Formula, Method, Remark, Result
glassy Ge17In20Te63, r2SCAN with HSE06's shift, "a learned potential made the glass; this method failed a lab check: Tauc gap, between like materials", calculated Tauc bandgap Eg 0.644 eV
glassy Ta0.87La0.13O2.37, r2SCAN with HSE06's shift, a learned potential made the glass, calculated Tauc bandgap Eg 4.73 eV; real part of the refractive index at 633 nm 2.067
glassy Si0.58Al0.33Sr0.09OxNy (N/(N+O) = 0.5), r2SCAN with HSE06's shift, a learned potential made the glass, calculated Tauc bandgap Eg 5.08 eV; real part of the refractive index at 633 nm 1.820
glassy Hf0.67Zr0.33OxNy (N/(N+O) = 0.23), r2SCAN with HSE06's shift, a learned potential made the glass, calculated Tauc bandgap Eg 3.68 eV; real part of the refractive index at 633 nm 2.330
glassy Al0.44Hf0.24Si0.21Y0.11OxNy (N/(N+O) = 0.3), r2SCAN with HSE06's shift, a learned potential made the glass, calculated Tauc bandgap Eg 4.22 eV; real part of the refractive index at 633 nm 1.964
glassy Si0.73B0.27OxNy (N/(N+O) = 0.49), r2SCAN with HSE06's shift, a learned potential made the glass, calculated Tauc bandgap Eg 5.18 eV; real part of the refractive index at 633 nm 1.716
glassy Ti0.52Nb0.48O2.24, r2SCAN with HSE06's shift, a learned potential made the glass, calculated Tauc bandgap Eg 4.01 eV; real part of the refractive index at 633 nm 2.346
glassy Si0.69Y0.31O1.845, r2SCAN with HSE06's shift, a learned potential made the glass, calculated Tauc bandgap Eg 6.62 eV; real part of the refractive index at 633 nm 1.645
glassy Hf0.72Ba0.28O1.72, r2SCAN with HSE06's shift, a learned potential made the glass, calculated Tauc bandgap Eg 5.46 eV; real part of the refractive index at 633 nm 1.984
glassy Si0.65B0.18Al0.17O1.825, r2SCAN with HSE06's shift, a learned potential made the glass, calculated Tauc bandgap Eg 7.24 eV; real part of the refractive index at 633 nm 1.479
amorphous Al28Sr27Hf23Nb22 oxide, r2SCAN with HSE06's shift, a learned potential made the glass, calculated Tauc bandgap Eg 4.65 eV; real part of the refractive index at 633 nm 1.891
glassy Hf0.51La0.29Sc0.2OxNy (N/(N+O) = 0.19), r2SCAN with HSE06's shift, a learned potential made the glass, calculated Tauc bandgap Eg 3.85 eV; real part of the refractive index at 633 nm 2.211
glassy La0.4Sr0.36Zr0.24O1.44, r2SCAN with HSE06's shift, a learned potential made the glass, calculated Tauc bandgap Eg 4.97 eV; real part of the refractive index at 633 nm 1.997
glassy Hf0.5Y0.25Al0.17Si0.08OxNy (N/(N+O) = 0.44), r2SCAN with HSE06's shift, a learned potential made the glass, calculated Tauc bandgap Eg 3.58 eV; real part of the refractive index at 633 nm 2.250
glassy Ge36Se29Te35, r2SCAN with HSE06's shift, "a learned potential made the glass; this method failed a lab check: Tauc gap, between like materials", calculated Tauc bandgap Eg 0.778 eV
amorphous Ge16S61Se23, r2SCAN with HSE06's shift, "a learned potential made the glass; this method failed a lab check: Tauc gap, between like materials", calculated Tauc bandgap Eg 2.10 eV
amorphous Ge30S36Te34, r2SCAN with HSE06's shift, "a learned potential made the glass; this method failed a lab check: Tauc gap, between like materials", calculated Tauc bandgap Eg 0.817 eV
glassy Bi0.55Ba0.45O1.275, r2SCAN with HSE06's shift, a learned potential made the glass, calculated Tauc bandgap Eg 3.04 eV; real part of the refractive index at 633 nm 2.139
glassy Ta0.56Al0.34Hf0.1O2.11, r2SCAN with HSE06's shift, a learned potential made the glass, calculated Tauc bandgap Eg 4.80 eV; real part of the refractive index at 633 nm 1.978
glassy Hf0.7Ti0.24Sr0.06O1.94, r2SCAN with HSE06's shift, a learned potential made the glass, calculated Tauc bandgap Eg 4.47 eV; real part of the refractive index at 633 nm 2.151
glassy B0.69Si0.31O1.655, r2SCAN with HSE06's shift, a learned potential made the glass, calculated Tauc bandgap Eg 8.26 eV; real part of the refractive index at 633 nm 1.451
glassy Si0.83Zr0.17OxNy (N/(N+O) = 0.82), r2SCAN with HSE06's shift, a learned potential made the glass, calculated Tauc bandgap Eg 3.59 eV; real part of the refractive index at 633 nm 2.115
glassy Hf0.56La0.44OxNy (N/(N+O) = 0.26), r2SCAN with HSE06's shift, a learned potential made the glass, calculated Tauc bandgap Eg 3.60 eV; real part of the refractive index at 633 nm 2.240
glassy As40Ge29S13Te18, r2SCAN with HSE06's shift, "a learned potential made the glass; this method failed a lab check: Tauc gap, between like materials", calculated Tauc bandgap Eg 0.509 eV
amorphous Hf95Zr5 oxynitride with 31% N, r2SCAN with HSE06's shift, a learned potential made the glass, calculated Tauc bandgap Eg 3.56 eV; real part of the refractive index at 633 nm 2.348
amorphous Si53Mg39B8 oxynitride with 27% N, r2SCAN with HSE06's shift, a learned potential made the glass, calculated Tauc bandgap Eg 5.41 eV; real part of the refractive index at 633 nm 1.689
amorphous Si53Al27Ti20 oxide, r2SCAN with HSE06's shift, a learned potential made the glass, calculated Tauc bandgap Eg 4.69 eV; real part of the refractive index at 633 nm 1.649
amorphous Al57Hf43 oxynitride with 20% N, r2SCAN with HSE06's shift, a learned potential made the glass, calculated Tauc bandgap Eg 4.47 eV; real part of the refractive index at 633 nm 2.014
amorphous Hf60Al16Zr16Ba8 oxide, r2SCAN with HSE06's shift, a learned potential made the glass, calculated Tauc bandgap Eg 5.41 eV; real part of the refractive index at 633 nm 2.020
glassy Zr0.58Y0.42OxNy (N/(N+O) = 0.42), r2SCAN with HSE06's shift, a learned potential made the glass, calculated Tauc bandgap Eg 3.20 eV; real part of the refractive index at 633 nm 2.408
amorphous Al52Ta18Ti17Si13 oxide, r2SCAN with HSE06's shift, a learned potential made the glass, calculated Tauc bandgap Eg 4.37 eV; real part of the refractive index at 633 nm 1.877
glassy Ga13Ge23Sb23Se41, r2SCAN with HSE06's shift, "a learned potential made the glass; this method failed a lab check: Tauc gap, between like materials", calculated Tauc bandgap Eg 0.748 eV